First-principles data

According to r2SCAN meta-GGA, RbYN$_4$H$_8$ in C2/c has a zz component of the Rb electric-field-gradient tensor in its principal axis system of 4.87 ×10²¹ V/m², an EFG asymmetry parameter η at the Rb site of 0.26, a magnitude of C$_Q$(Rb) of 15.7 MHz, a frequency of the uppermost Rb NQR line of 7.94 MHz, a zz component of the Y electric-field-gradient tensor in its principal axis system of -2.49 ×10²¹ V/m² and an EFG asymmetry parameter η at the Y site of 0.91.